[r2SCAN+rVV10 shifted to the HSE06 gap] monoclinic C3H9Cl4SSb (space group C2/c, no. 15): long-wavelength limit of the optical refractive index n_∞ = 1.88, ε_inf = 3.55, RI at 589 nm = 1.95, long-wavelength birefringence = 0.093, birefringence value (Δn) at λ = 589 nm = 0.130, V_d = 16